DFT-PBEsol run on Ba2CoWO6 (space group Fm-3m), neutral Co interstitial, 30-atom cell finished: largest shift of a host atom = 0.447 Å